DFT results

ordered Hf₀.₅Ti₀.₅Al (P4/mmm, #123)
functional: DFT (r2SCAN)
absorption cross section per unit volume of a small sphere in water from 400 to 700 nm: 16 μm²/μm³
absorption cross section per unit volume of a small sphere in water from 700 to 1350 nm: 6.8 μm²/μm³

Mg₃Rh₅Si₆ (magnesium rhodium silicide) (Pmmn, #59)
functional: DFT (r2SCAN)
absorption cross section per unit volume of a small sphere in water from 400 to 700 nm: 18 μm²/μm³
absorption cross section per unit volume of a small sphere in water from 700 to 1350 nm: 5.0 μm²/μm³

intermetallic YZr₁₁ (P6/mmm, #191)
functional: DFT (r2SCAN)
absorption cross section per unit volume of a small sphere in water from 400 to 700 nm: 13 μm²/μm³
absorption cross section per unit volume of a small sphere in water from 700 to 1350 nm: 4.5 μm²/μm³

Ba2Pt3Zn5 (Ibam)
functional: DFT (r2SCAN)
absorption cross section per unit volume of a small sphere in water from 400 to 700 nm: 23 μm²/μm³
absorption cross section per unit volume of a small sphere in water from 700 to 1350 nm: 5.4 μm²/μm³

Ti₃SbN (C2/m, #12)
functional: DFT (r2SCAN)
absorption cross section per unit volume of a small sphere in water from 400 to 700 nm: 14 μm²/μm³
absorption cross section per unit volume of a small sphere in water from 700 to 1350 nm: 4.4 μm²/μm³

Y₄ZnS₃ (yttrium zinc sulfide) (I4/mmm, #139)
functional: DFT (r2SCAN)
absorption cross section per unit volume of a small sphere in water from 400 to 700 nm: 26 μm²/μm³
absorption cross section per unit volume of a small sphere in water from 700 to 1350 nm: 9.0 μm²/μm³

intermetallic Ca₂Au₂Bi (P4/mbm, #127)
functional: r2SCAN+rVV10
absorption cross section per unit volume of a small sphere in water from 400 to 700 nm: 24 μm²/μm³
absorption cross section per unit volume of a small sphere in water from 700 to 1350 nm: 4.0 μm²/μm³

intermetallic La₂Y₃Ru₂ (C2/m, #12)
functional: DFT (r2SCAN)
absorption cross section per unit volume of a small sphere in water from 400 to 700 nm: 15 μm²/μm³
absorption cross section per unit volume of a small sphere in water from 700 to 1350 nm: 5.3 μm²/μm³

Sc₃Zr₂Si₃ (scandium zirconium silicide) (P6₃/mcm, #193)
functional: DFT (r2SCAN)
absorption cross section per unit volume of a small sphere in water from 400 to 700 nm: 16 μm²/μm³
absorption cross section per unit volume of a small sphere in water from 700 to 1350 nm: 5.0 μm²/μm³

intermetallic Ca₄CuIn₁₂ (Im3̄m, #229)
functional: DFT (r2SCAN)
absorption cross section per unit volume of a small sphere in water from 400 to 700 nm: 13 μm²/μm³
absorption cross section per unit volume of a small sphere in water from 700 to 1350 nm: 2.0 μm²/μm³

intermetallic FePt₂ (Cmcm, #63)
functional: DFT (r2SCAN)
absorption cross section per unit volume of a small sphere in water from 400 to 700 nm: 12 μm²/μm³
absorption cross section per unit volume of a small sphere in water from 700 to 1350 nm: 3.5 μm²/μm³

intermetallic MnRhZn₆ (P6̄m2, #187)
functional: DFT (r2SCAN)
absorption cross section per unit volume of a small sphere in water from 400 to 700 nm: 14 μm²/μm³
absorption cross section per unit volume of a small sphere in water from 700 to 1350 nm: 5.5 μm²/μm³

intermetallic Sc₃NiPt₂In₃ (P6̄2m, #189)
functional: DFT (r2SCAN)
absorption cross section per unit volume of a small sphere in water from 400 to 700 nm: 15 μm²/μm³
absorption cross section per unit volume of a small sphere in water from 700 to 1350 nm: 4.9 μm²/μm³

SrCu₂GeSi (I4mm, #107)
functional: DFT (r2SCAN)
absorption cross section per unit volume of a small sphere in water from 400 to 700 nm: 18 μm²/μm³
absorption cross section per unit volume of a small sphere in water from 700 to 1350 nm: 11 μm²/μm³

ScPd7Ge2 (I4/mmm)
functional: DFT (r2SCAN)
absorption cross section per unit volume of a small sphere in water from 400 to 700 nm: 14 μm²/μm³
absorption cross section per unit volume of a small sphere in water from 700 to 1350 nm: 5.2 μm²/μm³

Cr2CoB2 (Immm)
functional: DFT (r2SCAN)
absorption cross section per unit volume of a small sphere in water from 400 to 700 nm: 12 μm²/μm³
absorption cross section per unit volume of a small sphere in water from 700 to 1350 nm: 3.0 μm²/μm³